Simulation summary

| compound | case | theory | remark | result |
|---|---|---|---|---|
| Ge at the fcc Rh Σ9 (221)[1-10] symmetric tilt GB | solute concentration at the boundary of 1 atom/0.87 nm² | RPBE | the same calculation in r2SCAN missed its lab check | solute segregation energy to the lowest-energy site from a substitutional site in bulk Rh (negative if bound) -0.40 eV |
| Ta at the coherent Rh(111)/Ru(0001) interface | Rh-site substitution 1.1 Å from the interfacial plane, one impurity atom per 0.75 nm², supercell of 1:1 surface unit cells, 0° in-plane rotation, -0.6% and -0.6% strain applied to Ru | DFT (r2SCAN) | not checked against measurements; an idealized interface, with no sites tried inside the Ru | segregation energy relative to a substitutional site in bulk Rh (negative = favorable segregation) 0.50 eV |